r2SCAN+rVV10 predicts that the band of the Si-N stretch of NH2 bonded to Si (mixed with the motion of the slab's own bonds; one mode per cell) at the reacting site after the step NH3(g) → NH2* + H* (at two bonded surface atoms (bare Si and bare Si)) on (110)-oriented silicon with hydrogen surface termination outside the reaction site (lateral cell size 1.3 nm²) (remark: the product may have lower forms) has a harmonic wavenumber of 823 cm-1 and a harmonic wavenumber with D in place of H of 781 cm-1.
ωB97M-V/C-PCM//B3LYP-D4 gives the reaction in water with HCl and As(OH)<sub>2</sub>(OAs(OH)<sub>2</sub>) as reactants and AsCl(OH)<sub>2</sub> and As(OH)<sub>3</sub> as products (1 M undissociated species in pure water, implicit solvent only) (remark: checked against only a few measurements) a Gibbs energy of reaction at 25 °C of -27.7 kJ/mol.
r2SCAN on r2SCAN+rVV10 geometries gives an In atom (in C10H14InO4; bonded to 4 O, and to 2 O of the surface) of the adsorbed product of the step O-H* + In(acac)3 → O-In(acac)2* + Hacac on InGaZnO<sub>4</sub> (amorphous, 6.9 surface OH per nm²) (areal coverage of 0.86 per square nanometer) (remark: one small patch, and a learned potential made the glass; the surface is metastable, as it has a lower form; the product may have lower forms) a Bader charge of In (ground state) of 2.03 e, a Bader charge of In (with the core hole, counting its charge) of 2.50 e and an adsorbate's gain of Bader electrons with the core hole (which overstates the charge transfer) of 0.24.
PBEsol with spin-orbit coupling gives a single GeSe sheet adopting the SnS crystal structure (armchair-direction strain of -2%, laterally clamped, geometry optimization from a polar state) (remark: not checked against measurements) a valence band maximum relative to the vacuum above (at 0.80 of the way from Γ to X) of -4.197 eV and a conduction band minimum relative to the vacuum above (at 0.80 of the way from Γ to X) of -3.432 eV.
r2SCAN+rVV10 predicts that ZnMe2 adsorbed on Si0.5Ge0.5(100)-(2×1), with one H on each dimer atom (coverage 0.82 per nm², intact) (remark: one random arrangement of the alloy; at best metastable, as a reacted form is lower in r2SCAN+rVV10) has a shortest nonbonded distance from adsorbate Zn to surface H of 2.41 Å.
DFT-PBEsol predicts that wurtzite AlN with 12.5% B and 12.5% Y on the cation sublattice (fully relaxed, single Al<sub>36</sub>B<sub>6</sub>Y<sub>6</sub>N<sub>48</sub> SQS) (remark: not checked against measurements) has a lattice constant a of 3.170 Å and a lattice constant c of 4.981 Å.
HSE06 on r2SCAN geometries gives an O atom (bonded to 1 In, 1 Ga and 1 Zn at 1.84 to 2.21 Å) in amorphous 3:1:1 indium-gallium-zinc oxide (defect-free, melt-quenched sample 3) (remark: such values missed their lab check; a learned potential made the glass) a quadrupole coupling C_Q of ¹⁷O of 4.56 MHz.
transition-state theory on rev-vdW-DF2//r2SCAN+rVV10 gives bis(ethylcyclopentadienyl)ruthenium adsorbed on a full inhibitor layer of acetic acid (bound by AcOH → C2H3O2* + ½ H2; 5.6 per nm²), less one molecule per cell, on clean TiN(100) surface (1.78 nm² surface unit cell, gas-phase pressure of 10 Pa) (remark: not checked against measurements; its electronic state is in doubt; with estimated vibrations) a log10 of the equilibrium fractional coverage by the intact molecule, ignoring reactions (250 °C) of -5.0.
rev-vdW-DF2 predicts that a layer of N(CH<sub>3</sub>)<sub>2</sub> adsorbed on the silicon-terminated (210) face of HfSi (indexed with b < c < a) (simulation cell of 1.07 nm² in the surface plane) (remark: the surface itself rearranges; a forced packing, past saturation) has a work function (7.5 per nm²) of 3.21 eV and a mean Bader charge per adsorbate (7.5 per nm²) of -0.65 e.
r2SCAN+rVV10 gives wurtzite AlN with 12.5% Mg and 4.17% W on the cation sublattice (fully relaxed, single Al<sub>40</sub>Mg<sub>6</sub>W<sub>2</sub>N<sub>48</sub> SQS) (remark: this method missed its lab check) an optical permittivity perpendicular to c of 4.52 and an optical permittivity along c of 4.89.
rev-vdW-DF2 gives adsorbed NiCl on NiAl(110) (mixed Al/Ni termination, AlCl precoverage 7.5 nm⁻²) (simulation cell of 0.94 nm² in the surface plane) (remark: the layer rearranges into a higher form than its reference, and a lower one may exist) a net Bader charge on the adsorbate of -1.55 e, a work function change on adsorption of 0.55 eV and a highest harmonic wavenumber of the adsorbate of 323 cm-1.
rev-vdW-DF2 predicts that Si-terminated PtSi(011) bearing a SiCl adlayer (axes b < a < c) (simulation cell of 1.58 nm² in the surface plane) (remark: not checked against measurements; the surface itself rearranges) has a mean formation energy per adsorbate (7.6 per nm², against SiH4(g), HCl(g) and H2(g)) of -1.33 eV.
r2SCAN ΔSCF on r2SCAN+rVV10 geometries predicts that a C atom (bonded to 3 H and C; one of 2 alike) of intact adsorbed AlMe2(OiPr) on clean RuAl(110) surface (areal coverage of 1.00 per square nanometer) (remark: its lab check passed, but had no case like this; at best metastable, as a reacted form is lower) has a core-level C 1s binding energy (from the Fermi level, calibrated to one measured line) of 284.63 eV.
rev-vdW-DF2//r2SCAN+rVV10 gives the reaction N-H* + InMe3 → N-InMe2* + CH4 (first ligand exchange) on β-Si<sub>3</sub>N<sub>4</sub>(0001) substrate with reactive-site densities of 6.0 NH<sub>2</sub>/nm² and 6.0 NH/nm² (1.50 nm² slab cell) (remark: not checked against measurements) an adsorption energy before reaction (negative if bound) of -0.88 eV, a reaction energy (from the separated reactants to the separated products) of -0.78 eV, a reaction energy (from the separated reactants to the separated products, at the best site found) of -0.98 eV, a reaction energy (from the separated reactants to the adsorbed products, before desorption) of -0.92 eV and a desorption energy of the gaseous product of 0.14 eV.
r2SCAN-D4/SMD//B3LYP-D4 gives H<sub>3</sub>O⁺-assisted cleavage of the Y–O bond by HF in water for the YF<sub>2</sub>(H<sub>2</sub>O)-OY(OH)<sub>2</sub>(H<sub>2</sub>O) cluster model of Y<sub>2</sub>O<sub>3</sub> (3 additional explicit water molecules, 1 M preassociated etchant, incoming ligand binds to the metal first) (remark: this method missed its lab check; the change with temperature is unreliable; the metal has fewer neighbors than in many solids, so may react far more easily than its film; the metal may hold too few waters; ωB97M-V's barriers on metals are below measured ones; forms with a further bridge, which can be much lower, were left out) a log10 of the Eyring rate per bond in s⁻¹ (80 °C, 1 mol/L of preassociated etchant) of 7.5.
rev-vdW-DF2 gives Mo(N(CH3)2)4 adsorbed on Mo(110) precovered with 4.6 H per nm² (1.75 nm² cell) a net Bader charge on the adsorbate of -0.53 e, a work function change on adsorption of -1.35 eV and a highest harmonic wavenumber of the adsorbate of 3108 cm-1.
HSE06 at r2SCAN's lattice gives C on Si's site next to F on O's site in alpha-quartz SiO2 (space group P3221) (charge +1, C1 symmetry, local vibrational mode: the 2nd highest of 4) (remark: its lab check passed, but had no case like this) a harmonic wavenumber of 1551 cm-1.
HSE06 + Boltzmann transport with a constant mean free path predicts that MoGe2 (space group Pnma) (r2SCAN structure, axes b < a < c) (remark: the same calculation in r2SCAN missed its lab check; its Fermi surface is small, so slight doping could change this greatly; a component's sign depends on the scattering that is assumed) has an ordinary weak-field Hall coefficient at 295 K (negative if electron-like) (field along a) of 77.9 ×10⁻¹⁰ m³/C, an ordinary weak-field Hall coefficient at 295 K (negative if electron-like) (field along b) of -68.6 ×10⁻¹⁰ m³/C, an ordinary weak-field Hall coefficient at 295 K (negative if electron-like) (field along c) of -44.2 ×10⁻¹⁰ m³/C and an ordinary weak-field Hall coefficient at 295 K (negative if electron-like) (averaged over directions) of -11.7 ×10⁻¹⁰ m³/C.
LAK with a full core hole on r2SCAN geometries gives an O atom (neighbours Ga at 1.88 Å (which has 4 O), Zn at 2.00 Å (4 O), Zn at 2.01 Å (4 O), Zn at 2.18 Å (4 O)) in amorphous 5:1:6 indium-gallium-zinc oxide (pristine, quenched model 1, 1 eV broadening, energies calibrated against the measured ZnO peak) (remark: such values missed their lab check; a learned potential made the glass) an onset of the O K-edge absorption (where the cross-section reaches 0.25 Mb) of 532.56 eV, a centroid of the O K-edge absorption (over 528 to 548 eV) of 538.50 eV, a peak energy of the O K-edge absorption (1st of 3 peaks) of 534.5 eV, a peak energy of the O K-edge absorption (2nd of 3 peaks) of 536.9 eV and a peak energy of the O K-edge absorption (3rd of 3 peaks) of 546.8 eV.
HSE06 on r2SCAN+rVV10 geometries predicts that an unsupported (101) thin film of polar orthorhombic HfO<sub>2</sub> (space group Pmn21) with a thickness of 4 metal-atom layers (indices referred to a 3.4 × 5.1 × 3.8 Å cell, clean surfaces, faces labeled by the as-cut polarization) (remark: not checked against measurements; the film left that phase as it relaxed, and what it became depends on the search) has an excess energy per surface area (mean of both faces, relative to the crystal) of 1.242 J/m², an energy relative to the bulk monoclinic (P21/c) phase of 642.3 meV per cation and a vacuum level at the polarization's positive face minus that at its negative face of 0.00 eV.
rev-vdW-DF2 gives the dissociation of CH<sub>2</sub>OH* into CH<sub>2</sub>* and OH* on Mo/N-terminated β-Mo<sub>2</sub>N(001) (remark: not checked against measurements; the program warned about an electronic state) a reaction energy (each species adsorbed separately) of -1.06 eV.
RPBE ΔSCF on r2SCAN+rVV10 geometries gives a C atom (bonded to O and W, and to 3 Ru of the surface; one of 3 alike) of intact adsorbed W(CO)6 on Ru(0001)-(2×2) with 0.25 ML of O in hcp sites (areal coverage of 0.99 per square nanometer) (remark: its lab check passed, but had no case like this; at best metastable, as a reacted form is lower) a core-level C 1s binding energy (from the Fermi level, calibrated to one measured line) of 285.35 eV.
r2SCAN+rVV10 gives a free-standing (001) film of 6 cation layers cut from antipolar orthorhombic (Pbca) ZrO2 (indexed on a 10.1 × 5.3 × 5.1 Å cell, at +1.5% biaxial strain, bare) (remark: not checked against measurements) a polar displacement of the cations relative to the anions in the film's middle (in-plane magnitude) of 0.041 Å and a polar displacement of the cations relative to the anions in the film's middle (out-of-plane magnitude) of 0.000 Å.
r2SCAN-D4/SMD//B3LYP-D4 gives the aqueous reaction of the H<sub>2</sub>PO<sub>4</sub>⁻ anion with Zn(OH)(H<sub>2</sub>O)<sub>2</sub>-OZn(OH)(H<sub>2</sub>O)<sub>2</sub> (a model cluster for oxides of In, Ga, Zn or Sn, including IGZO and ITO) that breaks the Zn-O bond (extra explicit waters: 3, etchant: 1 M, path: new group binds to the metal first) (remark: this method missed its lab check; includes the metal's uptake of water; the metal may hold too few waters; forms with a further bridge, which can be much lower, were left out) a Gibbs energy of the reactant complex relative to the separated reactants (25 °C) of -37.0 kJ/mol, a Gibbs energy of the first transition state relative to the separated reactants (Zn-O forms, 25 °C) of -23.5 kJ/mol, a Gibbs energy of the first intermediate relative to the separated reactants (with the bond whole and a new group other than water on the metal, 25 °C) of -50.9 kJ/mol, a Gibbs energy of the second intermediate relative to the separated reactants (with the bond whole and a new group other than water on the metal, 25 °C) of -48.3 kJ/mol, a Gibbs energy of the third transition state relative to the separated reactants (Zn-O breaks, 25 °C) of -23.8 kJ/mol and a Gibbs energy of the product complex relative to the separated reactants (25 °C) of -43.6 kJ/mol.
r2SCAN+rVV10 predicts that tetragonal HfO<sub>2</sub>:Sn (P42/nmc, Sn at 6.25% of cations) (epitaxially strained to the (111) plane of the polar phase at -2% biaxial strain, in its own lowest-energy orientation, single Hf<sub>30</sub>Sn<sub>2</sub>O<sub>64</sub> SQS) (remark: the tetragonal cell is distorted, and is tetragonal only on average) has a volume per cation site of 33.94 Å³ and a mean in-plane stress (positive if tensile) of 2.5 GPa.
LAK on r2SCAN geometries gives a metal with a share of the trapped electrons at interstitial H (charge -1; with two electrons trapped on metals) in amorphous 1:3:2 indium-gallium-zinc oxide (remark: such values missed their lab check; a learned potential made the glass; some sites include a lasting rearrangement of the glass; most sites are probably less stable than at charge +1) a size of the quadrupole coupling C_Q of ⁶⁷Zn (mean over 4 sites where that is Zn) of 23.9 MHz, a size of the quadrupole coupling C_Q of ⁶⁷Zn (lowest of 4 sites where that is Zn) of 17.7 MHz, a size of the quadrupole coupling C_Q of ⁶⁷Zn (highest of 4 sites where that is Zn) of 35.9 MHz, a scatter (1σ) of the size of the quadrupole coupling C_Q of ⁶⁷Zn (over 4 sites where that is Zn) of 8.4 MHz, a size of the quadrupole coupling C_Q of ⁷¹Ga (mean over 15 sites where that is Ga) of 22.3 MHz and a size of the quadrupole coupling C_Q of ⁷¹Ga (lowest of 15 sites where that is Ga) of 12.6 MHz.
ωB97M-V//ωB97X-D3(BJ) predicts that O loss from RhO<sub>2</sub>⁺ to give RhO⁺ in the gas phase (remark: not checked against measurements; unsure, as CCSD(T) disagrees; the double hybrid and the other functionals disagree; spin-contaminated) has a dissociation energy at 0 K of 2.37 eV.
rev-vdW-DF2 predicts that a (10-11)-oriented surface of NbSi<sub>2</sub> (space group No. 181) (outer planes as cut: NbSi/Si/Si2/Si at depths of 0.0/0.5/1.2/1.8 Å) (remark: not checked against measurements) has a work function of 4.2 eV. When NbSi2 (P6222) is measured, the work function is 4.18 eV (298 K).
TASK on r2SCAN+rVV10 geometries predicts that a capacitor stack at 0 V (film: wurtzite AlN (0001), both electrodes: Ru (0001)) (12 cation planes thick, hcp Ru strained to fit the film, abrupt single-domain model) (remark: the same calculation in HSE06 missed its lab check; sensitive to the k-mesh) has an electron barrier (interface that the polarization points away from) of 3.88 eV, an electron barrier (interface that the polarization points toward) of 4.03 eV, a hole barrier (interface that the polarization points away from) of 2.13 eV and a hole barrier (interface that the polarization points toward) of 1.99 eV.
LDA on r2SCAN geometries gives the (0001) I1 intrinsic stacking fault in Zn (space group No. 194) (remark: not checked against measurements) a fault energy of 51.8 mJ/m².
scalar-relativistic r2SCAN predicts that the Ni + In system (two neutral atoms in free space) (lowest electronic state found, classical scattering, repulsive part of the potential, In projectile on a stationary Ni target, lab-frame energy) (remark: not checked against measurements) has a nuclear stopping cross section (at 296 eV) of 572 eV Å², a nuclear stopping cross section (at 887 eV) of 1080 eV Å², a nuclear stopping cross section (at 2956 eV) of 1950 eV Å² and a nuclear stopping cross section (at 8869 eV) of 3140 eV Å².
rev-vdW-DF2 gives Rh(211): cyclo[C(CH<sub>2</sub>CH<sub>3</sub>)(O)CHCHCHCH]* → cyclo[C(CH<sub>2</sub>CH<sub>3</sub>)(O)CHCCHCH]* + H* (remark: this method missed its lab check) an activation barrier from the adsorbed reactant of 0.83 eV.